Computed values

| crystal | symmetry | case | functional | remark | result |
|---|---|---|---|---|---|
| amorphous multicomponent oxide with In, Ga and Zn cations in a mole ratio of 4:2:3 | - | O atom (bonded to 2 In and 1 Ga at 1.86 to 2.13 Å), no defects, quench #5 | HSE06 on r²SCAN geometries | such values missed their lab check; a learned potential made the glass | ¹⁷O NMR quadrupolar coupling parameter C_Q 5.18 MHz |
| bixbyite diindium trioxide | Ia-3, no. 206 | substitutional Co impurity at the In site, charge +1, spin 1/2, on the In site with 6 O at a mean 2.18 Å, about S6 symmetry, nucleus: In with 6 O at 2.12 to 2.27 Å, 3.3 Å from the atom with the most spin, mean of 6 alike | DD-PBE0 on HSE06 geometries | - | indium-115 quadrupole coupling constant eQV_zz/h 156 MHz; integrated spin magnetization in the atom's Voronoi volume 0.002 electrons |
| wz-AlN with Sc on 16.7% of all cation sites, ordered into alternate cation layers along c | - | Al₄₀Sc₈N₄₈ cell at its equilibrium lattice parameters | r²SCAN+rVV10 | - | average Bader charge of Al 2.50 e; average Bader charge of Sc 1.88 e; average Bader charge of N -2.39 e |
| polar orthorhombic (Pca21) HfO2 with Gd on 12.5% of the cation sites and compensating vacancies on 3.12% of the O sites | - | stress-free, one quasi-random Hf28Gd4O62 cell | r²SCAN+rVV10 | not checked against measurements | cell length a 5.256 Å; b lattice parameter 5.065 Å; c lattice parameter 5.118 Å |
| isolated neutral Se–W atom pair | - | energies in the center-of-mass system, collision at zero impact parameter, lowest state found | scalar-relativistic CCSD(T) | not checked against measurements; lacks spin-orbit coupling, which matters here | turning-point distance for a collision energy of 1 eV 1.762 Å; turning-point distance for a collision energy of 3 eV 1.708 Å; turning-point distance for a collision energy of 10 eV 1.587 Å; turning-point distance for a collision energy of 30 eV 1.405 Å; turning-point distance for a collision energy of 100 eV 1.148 Å; turning-point distance for a collision energy of 300 eV 0.907 Å |
| alpha-Al2O3 | R-3c | interstitial N, charge -3, no free-carrier scattering, 1e20 defects/cm³ | PBEsol (partly with r²SCAN force constants) + T-matrix and Boltzmann transport | the same calculation in r2SCAN missed its lab check on dopants that give free carriers; the defect's scattering is probably a little low | mean phonon-defect scattering rate τ⁻¹ at a frequency of 2 THz 0.94 ns⁻¹; mean phonon-defect scattering rate τ⁻¹ at a frequency of 3 THz 6.0 ns⁻¹; mean phonon-defect scattering rate τ⁻¹ at a frequency of 4 THz 36 ns⁻¹; mean phonon-defect scattering rate τ⁻¹ at a frequency of 6 THz 270 ns⁻¹; mean phonon-defect scattering rate τ⁻¹ at a frequency of 8 THz 230 ns⁻¹; mean phonon-defect scattering rate τ⁻¹ at a frequency of 12 THz 260 ns⁻¹ |
| cuprite red copper oxide | - | substitutional P impurity at the Cu site | r²SCAN with HSE06 band edges | such peaks were too low in GaN | luminescence band maximum for radiative capture of an electron by the defect with charge +2 1.59 eV |
| AlF₃/α-AlF₃(01-12) with one AlF₃ unit added | - | ligand transfer F* + SiCl4 → Cl* + SiFCl3, which hands Cl to the added Al atom (originally bonded to 5 F; already with 2 Cl in place of as many F), 1.92 nm² surface cell | RPBE//r²SCAN+rVV10 | not checked against measurements | adsorption energy of the unreacted molecule (negative = exothermic) 0.52 eV |
| gaseous W(OMe)2 | - | name: dimethoxotungsten | ωB97X-D3(BJ) | a ground state's spin is unsure | Hirshfeld partial charge on tungsten 0.18 e; partial charge on each coordinated methoxy group in the Hirshfeld scheme -0.09 e; Hirshfeld spin on W 2.02; Hirshfeld spin population on each methoxy ligand -0.01 |
| the second transition state in the aqueous cleavage of the Si-N bond of Si(NHSiH3)3-NH2 (a cluster model of silicon nitride) by F⁻ with NH4⁺ | - | 3 further explicit waters, etchant at 1 mol/L, its parts already together, associative path; at this point: Si-N breaks | B3LYP-D4/C-PCM | - | Si(central)–N(leaving) bond length 2.759 Å; magnitude of the imaginary frequency ν‡ 77 cm^-1 |
| HfZrO4 | Cmmm | As on Zr's site | DD-RSH-CAM | this method missed its lab check | transition level (+1/−1) above E_v 3.57 eV; transition level (+1/−1) below E_c 2.88 eV |
| amorphous In-Zn oxide (In:Zn = 1:5) | - | Zn atom (bonded to 4 O; 3.86 Å from the defect) at an O vacancy holding one H (charge -1; as H on metal; the missing O was bonded to 1 In and 3 Zn; nearest metals Zn at 1.8 Å, Zn at 2.2 Å, In at 2.3 Å, Zn at 2.5 Å and Zn at 3.1 Å) | LAK on r²SCAN geometries | such values missed their lab check; a learned potential made the glass; it may ionize in a larger cell; metals trap two of the electrons, and in HSE06 such forms are almost never as stable as charge +1 | ⁶⁷Zn C_Q -22.1 MHz |